Compound  Space group  System  Method  Remark  Substitution energy [eV]
In6P2As3Sb  C2  Ge substituting for P (site 1 of 2), 1 in 6  PET-MAD-S 1.6 (machine-learned potential)  -  1.23
tetragonal MgCoGe  P4/nmm  substitutional rhodium impurity at the cobalt site, 1 in 8  AM05  doubtful: it includes the strain energy of another functional's geometry  -0.57
rhombohedral Ca4IrO6  R-3c  substitutional silver impurity at the calcium site (8-fold site), 1 in 16  PET-OMat-S (machine-learned potential)  -  5.90
monoclinic InGaS2Se  Cm  substitutional bromine impurity at the sulfur site (next to 1 Ga and 2 In), 1 in 12  r2SCAN+SOC  doubtful: it includes the strain energy of another functional's geometry  1.47
Y2CuZnAs2O2  P-4m2  Ag substituting for Zn, 1 in 4  PET-MAD-S 1.6 (machine-learned potential)  -  1.10
cubic VNi2Ga  Fm-3m  substitutional titanium impurity at the vanadium site, 1 in 8  HSE  doubtful: it includes the strain energy of another functional's geometry  -0.96
tetragonal BeTe  P4_2/mnm  substitutional bismuth impurity at the tellurium site, 1 in 16  PBEsol+D3  doubtful: it includes the strain energy of another functional's geometry  2.19
YPd9In2  P4/mmm  Ag substituting for Pd (site 4 of 4), 1 in 18  SOGGA  doubtful: it includes the strain energy of another functional's geometry  0.20
Sc4CSn2  I4/mmm  Si substituting for C, 1 in 5  r2SCAN+SOC  doubtful: it includes the strain energy of another functional's geometry  2.62
MgCrGaS4  Imma  Br substituting for S (next to 1 Cr, 2 Ga and 1 Mg), 1 in 16  r²SCAN  -  0.55
trigonal MgZn2S3  P31m  substitutional phosphorus impurity at the sulfur site (next to 4 Zn), 1 in 18  MACE-MPA-0 (machine-learned potential)  -  1.63
monoclinic CoPt3Ni2Al6  C2/m  substitutional cadmium impurity at the aluminum site (next to 2 Co, 2 Ni and 4 Pt), 1 in 12  AM05  not the ground state; doubtful: it includes the strain energy of another functional's geometry  1.53
Ga4VO8  C2/m  Si substituting for Ga (4-fold site), 1 in 8  HSE  doubtful: it includes the strain energy of another functional's geometry  -2.21
Ga3AlSeTe5  Cm  N substituting for Se, 1 in 5  r²SCAN  -  2.82
rhombohedral ScRu2RhGa4  R-3m  substitutional silicon impurity at the gallium site (next to 6 Ga, 3 Rh, 4 Ru and 1 Sc), 1 in 16  MACE-MPA-0 (machine-learned potential)  -  -0.17
hexagonal Cs5KBi2  P-6m2  substitutional sodium impurity at the potassium site, 1 in 4  PBEsol+D3(BJ)  doubtful: it includes the strain energy of another functional's geometry  0.23
orthorhombic MnFeGa12  Amm2  substitutional silicon impurity at the gallium site (next to 1 Fe and 10 Ga), 1 in 24  r2SCAN+SOC  doubtful: it includes the strain energy of another functional's geometry  0.59
ZrNi5Si  P4/mmm  Pt substituting for Ni (12-fold site), 1 in 20  LDA  doubtful: it includes the strain energy of another functional's geometry  -0.78
triclinic RuSi4P4  P1  substitutional aluminum impurity at the silicon site (site 2 of 4), 1 in 16  LDA  doubtful: it includes the strain energy of another functional's geometry  0.80
cubic AuNiSb  F-43m  substitutional silver impurity at the gold site, 1 in 8  r²SCAN  -  0.13
In3AlAs2Sb2  R3m  Sn substituting for In (next to 1 As and 3 Sb), 1 in 12  GGA-PBEsol  doubtful  0.46
Hf2PdNi3Al2  P-4m2  Fe substituting for Ni (site 2 of 3), 1 in 12  r2SCAN+rVV10  -  0.83
trigonal La3NiIn5  P31m  substitutional tin impurity at the indium site (9-fold site), 1 in 15  SevenNet-0 (machine-learned potential)  -  -0.50
In3AlAsSb3  Amm2  Si substituting for Al, 1 in 4  GGA-PBEsol  doubtful: it includes the strain energy of another functional's geometry  1.22
rhombohedral SrMgPdAg  R3m  substitutional nickel impurity at the palladium site, 1 in 8  r2SCAN+rVV10  -  1.47
monoclinic HfSnS2Se2  C2/m  substitutional chlorine impurity at the sulfur site (next to 3 Sn), 1 in 8  r2SCAN+D3(BJ)  -  -0.30
monoclinic V5S8  C2/m  substitutional ruthenium impurity at the vanadium site (site 1 of 3), 1 in 10  optB88-vdW  doubtful: it includes the strain energy of another functional's geometry  1.40
CsMnAs  P4/nmm  Al substituting for Mn, 1 in 8  LDA  doubtful: it includes the strain energy of another functional's geometry  -0.51
tetragonal TiAu4Zn3  P4/mmm  substitutional copper impurity at the gold site, 1 in 16  GGA-PBEsol  -  0.38
beta′-MoO3  P2_1/c  substitutional rhenium impurity at the molybdenum site (site 2 of 2), 1 in 8  LDA  doubtful: it includes the strain energy of another functional's geometry  1.03
tetragonal Mg4RhGa  I4/mcm  substitutional zinc impurity at the gallium site, 1 in 4  OFR2  doubtful: it includes the strain energy of another functional's geometry  0.32
BaNi2Al9  P6/mmm  Fe substituting for Al (2-fold site), 1 in 18  MACE-MPA-0 (machine-learned potential)  -  0.70